First-principles data

Crystal; Case; Functional; Remark; Quadrupolar coupling constant CQ for nitrogen-14 [MHz]; EFG asymmetry parameter η
AlN; scandium–vacancy defect pair (Sc_Al–V_N), charge -2, spin 1/2, about C1 symmetry, nucleus: N with 4 Al at 1.86 to 1.97 Å, 3.53 Å from the atom with the most spin; HSE06 hybrid DFT; the sign means little, as η is near 1; -0.23; 0.91